r²SCAN predicts that tetragonal TiWNi6 [P4/mmm] has an E_form of -0.24 eV per atom.
r²SCAN gives Y7CoAl24O48 [C2] an E_form of -3.34 eV per atom.